According to r2SCAN+rVV10, initially bare hexagonal La2O3(0001), after adsorbing 7.5 HCl per nm² (1.20 nm² cell) (remark: a rebuilt layer, which a real surface needn't reach) has a shift of the vacuum level from the unmodified surface, relative to the potential deep in the slab of 0.73 eV.
According to HSE06//r2SCAN+rVV10, hydroxylated rutile SnO2(110) with 4.7 terminal and 4.7 bridging OH per nm², after replacement of 7.0 OH per nm² by Br (1.29 nm² cell) (remark: sensitive to the slab's thickness) has a shift of the vacuum level from the unmodified surface, relative to the potential deep in the slab of 0.74 eV.
According to RPBE//r2SCAN+rVV10, 4H-SiC(000-1):H (1 ML H on the top C layer) after substitution of 1.0 H nm⁻² by Br (0.98 nm² cell) (remark: on the hexagonally stacked one of this polytype's two terraces; r2SCAN+rVV10 missed its lab check on level shifts) has a shift of the vacuum level from the unmodified surface, relative to the potential deep in the slab of 0.45 eV.
According to RPBE//r2SCAN+rVV10, initially bare InP(110), after adsorbing 0.7 O per nm² (1.47 nm² cell) (remark: r2SCAN+rVV10 missed its lab check on level shifts; this coverage is unstable against its neighbours, or a lower structure was missed) has a shift of the vacuum level from the unmodified surface, relative to the potential deep in the slab of 0.24 eV.
At the rev-vdW-DF2//r2SCAN+rVV10 level, α-quartz SiO2(0001), F coverage 9.7 nm⁻², following replacement of 0.7 O nm⁻² with 2 F per replaced O (1.44 nm² cell) shows a shift of the vacuum level from the unmodified surface, relative to the potential deep in the slab of 0.01 eV.
According to RPBE//r2SCAN+rVV10, diamond(111), with one H on each top C atom, after replacing 18.3 H per nm² by F (0.88 nm² cell) (remark: r2SCAN+rVV10 missed its lab check on level shifts) has a shift of the vacuum level from the unmodified surface, relative to the potential deep in the slab of 4.47 eV.
At the r2SCAN+rVV10 level, β-Si3N4(10-10) with 4.5 NH2 and 4.5 NH per nm², after replacing 4.5 NH2 per nm² by Br (1.32 nm² cell) shows a shift of the vacuum level from the unmodified surface, relative to the potential deep in the slab of 1.68 eV.
According to HSE06//r2SCAN+rVV10, GaN(10-10), with one NH2 on each top Ga and one H on each top N, after adsorbing 8.1 HF per nm² (0.99 nm² cell) has a shift of the vacuum level from the unmodified surface, relative to the potential deep in the slab of -0.86 eV.
At the RPBE//r2SCAN+rVV10 level, bare TiO2-terminated tetragonal SrTiO3(001) after adsorption of 7.4 HCl per nm² (1.21 nm² cell) (remark: a rebuilt layer, which a real surface needn't reach) shows a shift of the vacuum level from the unmodified surface, relative to the potential deep in the slab of 0.99 eV.
According to HSE06//r2SCAN+rVV10, initially bare Si(100), with buckled dimers (p(2×2)), after adsorbing 5.1 HCl per nm² (1.18 nm² cell) (remark: a rebuilt layer, which a real surface needn't reach; r2SCAN+rVV10 missed its lab check on level shifts) has a shift of the vacuum level from the unmodified surface, relative to the potential deep in the slab of 0.40 eV.
At the RPBE//r2SCAN+rVV10 level, initially bare anatase TiO2(101), after adsorbing 7.8 HCl per nm² (1.16 nm² cell) (remark: a rebuilt layer, which a real surface needn't reach) shows a shift of the vacuum level from the unmodified surface, relative to the potential deep in the slab of 0.96 eV.
At the r2SCAN+rVV10 level, rearranged bare monoclinic ZrO2(001) after adsorption of 2.8 HF/nm² (1.07 nm² cell) (remark: a rebuilt layer, which a real surface needn't reach) shows a shift of the vacuum level from the unmodified surface, relative to the potential deep in the slab of -0.37 eV.
At the rev-vdW-DF2//r2SCAN+rVV10 level, initially bare α-Al2O3(1-102), after adsorbing 12.3 HF per nm² (1.22 nm² cell) (remark: a rebuilt layer, which a real surface needn't reach) shows a shift of the vacuum level from the unmodified surface, relative to the potential deep in the slab of 1.18 eV.
According to rev-vdW-DF2//r2SCAN+rVV10, Ge(110), H-capped at every top Ge atom, with Cl in place of 4.4 H per nm² (1.36 nm² cell) (remark: r2SCAN+rVV10 missed its lab check on level shifts) has a shift of the vacuum level from the unmodified surface, relative to the potential deep in the slab of 1.11 eV.
At the RPBE//r2SCAN+rVV10 level, single-layer MoS2 after substitution of 1.4 S/nm² by F (1.40 nm² cell) shows a shift of the vacuum level from the unmodified surface, relative to the potential deep in the slab of 0.04 eV.
According to HSE06//r2SCAN+rVV10, fluorinated MgO(111), with 13.1 bridging F per nm², after adsorbing 8.7 HF per nm² (0.92 nm² cell) (remark: a rebuilt layer, which a real surface needn't reach) has a shift of the vacuum level from the unmodified surface, relative to the potential deep in the slab of -1.45 eV.